Calculations on B2PAs (P-4m2) (at 4 GPa) with PET-OMat-S (machine-learned potential) yield a cell volume per atom of 12.5 Å³ per atom.
Calculations on SnCuNiMg (F-43m) with rev-vdW-DF2 yield a cell volume per atom of 15.2 Å³ per atom.
Calculations on Nb5V3Au4 (P1) with DFT (r2SCAN) yield a theoretical density of 11.65 g/cm3, a mean nearest-neighbour distance of 2.700 Å, a length of lattice vector a of 5.168 Å, a b-axis length of 6.734 Å, a c-axis lattice parameter of 6.995 Å and a mean interatomic distance between vanadium and its 10 nearest neighbouring atoms of 2.768 Å.
With DFT (r2SCAN), we obtain for AgK3Rb2O2Te (Pmm2) (+1% biaxial strain in the (100) plane) (remark: without LO-TO splitting) a top zone-centre optical mode of 524 cm^-1.
With hybrid DFT (HSE06), we obtain for GaRbPH (P6_3mc) a computed E_g^dir of 2.653 eV.
With HSE06+D3(BJ), we obtain for Nb4Se3S5 (Cm) a cell volume per atom of 18.6 Å³ per atom.
With PET-OMat-S (machine-learned potential), we obtain for InTi2HfB (P4/mmm) a formation energy of -0.38 eV per atom.
With DFT (r2SCAN), we obtain for K5H4Br (Immm) (on the lattice of K5H4Cl) a mean nearest-neighbour distance of 2.808 Å and a mean Br-site bond distance (CN = 6) of 3.106 Å.
Calculations on Ag2GeSSe2 (Imm2) with DFT (PBEsol) yield a lowest zone-center optical phonon frequency (negative if imaginary) of 22.48 cm^-1.
With DFT (r2SCAN), we obtain for AgScMg2 (P4/mmm) a theoretical density of 4.060 g/cm3, a mean nearest-neighbour distance of 2.960 Å, a mean interatomic distance between scandium and its 8 nearest neighbouring atoms of 3.054 Å and a mean interatomic distance between silver and its 8 nearest neighbouring atoms of 3.054 Å.
With PET-OMat-S+D3(BJ) (machine-learned potential), we obtain for Cd6BeSeTe6 (R3m) (remark: without LO-TO splitting) a top zone-centre optical mode of 486 cm^-1.
With HSEsol, we obtain for Cr2LuSi2 (I4/mmm) a magnetic moment of 0.00 μB/atom.
Calculations on AlB2N3 (Cmc21) (+1% biaxial strain in the (001) plane) with DFT (r2SCAN) yield a longest B–neighbour distance in the first coordination sphere of 1.656 Å and a strain perpendicular to the (001) plane of -0.559 %.
With DFT (PBEsol), we obtain for SnPtYLi (F-43m) a single-crystal elastic constant C44 of 75.39 GPa, a Poisson's ratio (Hill) of 0.269, a speed of sound (longitudinal, polycrystalline) of 4.417 km s⁻¹, a polycrystalline shear wave velocity of 2.482 km s⁻¹ and a Debye temperature from elastic constants of 311.7 K.
With hybrid DFT (HSE06), we obtain for Al3InP2As2 (R3m) (at 6 GPa) a cell volume per atom of 21.4 Å³ per atom.
With DFT (PBEsol), we obtain for ZnCd4In2S8 (I-4m2) (remark: doubtful) an average electronic part of the relative permittivity of 6.392 and an orientationally averaged refractive index in the long-wavelength limit of 2.528.
With HSE12, we obtain for NbPt2 (Fd-3m) a D(E) averaged from about 0.2 eV below to about 0.2 eV above E_F of 0.985 states/eV per atom, a Voigt–Reuss–Hill shear modulus of 106.8 GPa, a Young's modulus (Voigt–Reuss–Hill average) of 283.6 GPa, a single-crystal elastic constant C11 of 377.4 GPa, a single-crystal elastic constant C12 of 222.1 GPa and a single-crystal elastic constant C44 of 132.2 GPa.
With DFT (PBEsol), we obtain for AuLaBa2O6 (Fm-3m) a formation energy of -2.14 eV per atom.
Calculations on TiSc4O4 (I4/m) (on the lattice of Sc4TiN4) with DFT (r2SCAN) yield a D(E) averaged from about 0.2 eV below to about 0.2 eV above E_F of 0.641 states/eV per atom.
Calculations on ZrYF6 (Fm-3m) with SCAN yield a D(E) averaged from about 0.2 eV below to about 0.2 eV above E_F of 0.995 states/eV per atom.
With AM05+SOC, we obtain for Sn3Si7 (I-4m2) (+3% uniaxial strain along [110]) (remark: doubtful: the average over energy may be far from the value at the Fermi level itself, and can even change the other way) a D(E) averaged from about 0.2 eV below to about 0.2 eV above E_F of 0.139 states/eV per atom.
Calculations on YLi2SbTe4 (P2/m) with DFT-LDA yield a directional harmonic mean hole mass ⟨1/m_h*⟩⁻¹ of 0.190 m₀.
Calculations on Li4Au4YCa3 (Cm) with DFT (r2SCAN) yield a D(E) averaged from about 0.4 eV below to about 0.4 eV above E_F of 0.514 states/eV per atom, a highest Γ-point phonon frequency of the simulation cell of 383.3 cm^-1 and a mixing energy relative to CaAuLi and YAuLi in the Imm2 structure of -4.319 meV per atom.
Calculations on RbCsBr2F2 (I4mm) (at 1 GPa) with DFT (r2SCAN) yield a ΔV/V_0 of -4.330 %.
Calculations on Cu7Ni (Fm-3m) (on the lattice of PdCu7) with AM05 yield a D(E) averaged from about 0.2 eV below to about 0.2 eV above E_F of 0.335 states/eV per atom and a maximum local spin moment of 0.000 μB.
Calculations on Pt2MoZr3 (P4/mmm) with DFT (PBEsol) yield a bulk elastic modulus of 178 GPa.
With DFT (r2SCAN), we obtain for InYS2 (R-3m) a computed E_g^dir of 2.303 eV.
With PET-OMAD-S+D3(BJ) (machine-learned potential), we obtain for Zn4MgO5 (R3m) a cell volume per atom of 11.6 Å³ per atom.
Calculations on Co2TiP2 (P-3m1) with r2SCAN+rVV10 yield a D(E) averaged from about 0.2 eV below to about 0.2 eV above E_F of 0.660 states/eV per atom.
With hybrid DFT (HSE06), we obtain for Sn3Sb2 (P-3m1) (remark: doubtful: it includes the strain energy of another functional's geometry) a formation energy of 0.16 eV per atom.
With r2SCAN+rVV10, we obtain for CdCuAgGeSe2S2 (C2) a formation energy of -0.44 eV per atom.
Calculations on K2MgH3F (Immm) (at 6 GPa) with DFT (r2SCAN) (remark: without LO-TO splitting) yield a top zone-centre optical mode of 1538 cm^-1.